Calculated properties

Formula; Case; Functional; Remark; Base-10 logarithm of the reaction probability per incident gas molecule at 300 °C, if not blocked by the layer
elementary step CH3CH2I* → CH3CHI* + H* over Ru(0001) in the presence of 1.3 adsorbed PhEt molecules per nm²; 1.59 nm² cell, PhEt: ethylbenzene; harmonic transition-state theory on rev-vdW-DF2; "this method missed its lab check on clean surfaces' barriers; any barrier to entering the layer is left out; further bonds break past the saddle"; -3.2
HCOOH(ads) → CHOH(ads) + O(ads) on Ir(211) with 1.6 nm⁻² of preadsorbed hexafluoroacetylacetonate; 1.82 nm² cell, hfac: hexafluoroacetylacetonate; harmonic transition-state theory on rev-vdW-DF2; "this method missed its lab check on clean surfaces' barriers; any barrier to entering the layer is left out"; -0.7
decomposition of surface-bound CH3CH(CH3)OH to surface-bound CH3C(CH3)OH and H on Mo(110) with 1.8 coadsorbed CH2CHCHCH2 per nm²; slab area 1.12 × 10⁻¹⁴ cm² per cell; harmonic transition-state theory on r²SCAN+rVV10//rev-vdW-DF2; "the same calculation in rev-vdW-DF2 missed its lab check on clean surfaces' barriers; the layer has a lower arrangement that the search missed; any barrier to entering the layer is left out; may be too fast, as any rise to the separated fragments isn't counted"; -3.7
the reaction Rh(EtCp)(chd)* → Rh(chd)* + (EtCp)* on Rh(211) precovered with 11.2 H per nm²; 1.78 nm² cell, chd: 1,3-cyclohexadiene; harmonic transition-state theory on RPBE//rev-vdW-DF2; "the saddle has no imaginary mode on a rigid slab; an earlier saddle may be higher; may be too fast, as any rise to the separated fragments isn't counted"; -12.2
SiHCl3* dissociation to SiHCl2* + Cl* over F-precovered (13.2 nm⁻²), Si-terminated C54-TiSi2(111); slab area 1.36 × 10⁻¹⁴ cm² per cell; harmonic transition-state theory on rev-vdW-DF2; "this method missed its lab check on clean surfaces' barriers; the surface itself rearranges; counts from the reactant's rearranged layer; the search may have missed a lower arrangement of the layer; may include a further rebuilding of the surface; the layer is metastable; may be too fast, as any rise to the separated fragments isn't counted; further bonds break past the saddle"; -23.8
the reaction Co(Me-amd)2* → Co(CH3NC(CH2)NCH3)(Me-amd)* + H* on Si-terminated CoSi2(111) precovered with 8.1 H per nm²; 1.49 nm² cell, Me-amd: N,N'-dimethylacetamidinate; harmonic transition-state theory on r²SCAN+rVV10//rev-vdW-DF2; "the same calculation in rev-vdW-DF2 missed its lab check on clean surfaces' barriers; the layer has a lower arrangement that the search missed; may be too fast, as any rise to the separated fragments isn't counted; may be bound too weakly, as this method favours another spin"; 0.0
SiH3N(CH3)2* → SiH2N(CH3)2* + H* on Cl-precovered, Si-terminated tetragonal MoSi2(112) (8.1 Cl/nm²); slab area 1.24 × 10⁻¹⁴ cm² per cell; harmonic transition-state theory on rev-vdW-DF2; "this method missed its lab check on clean surfaces' barriers; the layer has a lower arrangement that the search missed; the saddle has no imaginary mode on a rigid slab; the surface itself rearranges; may include a further rebuilding of the surface; may be too fast, as any rise to the separated fragments isn't counted"; -14.7
AlI3* → AlI2* + I* on Al/Ni-terminated NiAl(110) with 3.2 preadsorbed CH2CHCH2 per nm²; slab area 0.94 × 10⁻¹⁴ cm² per cell; harmonic transition-state theory on RPBE//rev-vdW-DF2; "the surface itself rearranges; may be too fast, as any rise to the separated fragments isn't counted"; -12.2